Formula & Symmetry & Case & Functional & Density of states N(E) averaged over approximately E$_{F}$ ± 0.4 eV [states/eV per atom] \\
\hline
L12 Pb$_{3}$La & - & - & revPBE & 0.642 \\
hexagonal Pb$_{2}$AuCu$_{3}$Zr$_{3}$ & P$\bar{6}$2m, No. 189 & - & DFT (PBEsol) & 0.419 \\
TaZrHfSe$_{6}$ & - & isolated sheet & PW91 & 0.324 \\
tetragonal Ga$_{2}$Sc$_{2}$Mg & P4/mbm, No. 127 & Ga-site Cd ($\mathrm{Cd_{Ga}}$), Cd doping level: 12.5% & DFT (PBE) & 0.727 \\